Simulation summary

GGA-PBEsol gives a two-dimensional structure of Br1 F6 Hg1 P1 (remark: doubtful) an ionization potential of 9.85 eV. r2SCAN+D3(BJ) predicts that Ta2ZnBr6 (space group C2/m) has a volume of 24.2 Å³ per atom. BEEF-vdW gives an O-on-B substitution in B1 W2 (space group I4/mcm) (25% O) a density of states within about 0.4 eV of the Fermi level of 0.519 states/eV per atom. HSE gives Ga1 La1 Rh1 (space group P-62m) (remark: doubtful: it includes the strain energy of another functional's geometry) a formation energy of -0.94 eV per atom. HSEsol gives distorted perovskite CaHfS<sub>3</sub> a calculated band gap of 2.20 eV. r2SCAN+rVV10 predicts that the Ba1 Rh2 Sb1 (10-10) surface (space group R-3m) (6.5 Å film) has a work function of 3.64 eV. DD-RSH-CAM predicts that a neutral vacancy on the Mn sublattice (site 2 of 2) in F2 Mg1 Mn2 O8 P2 (space group P-1) (30-atom cell) has a calculated gap between filled and empty levels of 0.879 eV, a net spin moment of the cell of 5 μB and a largest spin moment on one atom of 3.576 μB. r2SCAN+SOC gives CuGe2As3 (space group Imm2) a volume of 22.0 Å³ per atom.